First-principles data

Task: estimate the DFT-r2SCAN result for AuCu3-type YSn₃.
Answer: energy of the cheapest swap of two unlike atoms 1.42 eV

Task: estimate the DFT-r2SCAN result for Dion–Jacobson layered perovskite CsBiNb₂O₇.
Answer: energy of the cheapest swap of two unlike atoms 3.29 eV